First-principles data

Crystal; Symmetry; Method; Result
Sc3GaC; Pm-3m, No. 221; r2SCAN; "vibrational free energy (50 K) 48 meV/atom; vibrational free energy (100 K) 46 meV/atom; vibrational free energy (200 K) 32 meV/atom; vibrational free energy (298 K) 10 meV/atom; vibrational free energy (600 K) -99 meV/atom; vibrational free energy (1000 K) -300 meV/atom"
Pd5Se8; F-43m, No. 216; r2SCAN; nearest neighbours (Pd–Se) 2.47 Å